At the ωB97M-V//ωB97X-D3(BJ) level, the gas-phase dissociation H2O2⁻ (rearranged) → OH⁻ + OH (parent molecule: hydrogen peroxide) (remark: not checked against measurements) shows a D(0 K) of 1.50 eV. According to r2SCAN+rVV10, Mo adatom on a free-standing 1T-ZrS2 monolayer containing a single top-layer S vacancy (remark: this method missed its lab check) has an E_b at the lowest-energy site, relative to the free atom (positive = bound) of 3.98 eV, a relative energy of the deepest site (zero: Mo atom in its bulk) of 2.01 eV and an energy at the most stable site relative to an adatom on the pristine sheet of -0.42 eV.